DFT results

| compound | space group | functional | result |
|---|---|---|---|
| Co2IrPd | P4/mmm | r²SCAN | G-modulus 102 GPa; Young's modulus 265 GPa; lateral contraction ratio ν 0.30; density 13.2 g/cm3; bulk modulus 217 GPa; elastic anisotropy (universal index) 0.67 |
| Ca8Cr3N8 | C2/m | r²SCAN | spin polarisation at the Fermi level -99 % |
| IrMnSe4 | P2/m | r2SCAN+rVV10 | closest Ir–Se contact distance 2.48 Å; closest Mn–Se contact distance 2.48 Å |
| C10H17N7O2 | P-1 | r2SCAN+rVV10 shifted to the HSE06 gap | n (λ = 589 nm, E at 25° to b) 1.54; n(589 nm) at 38° from the a axis 1.85; n(589 nm) at 17° from c 2.17 |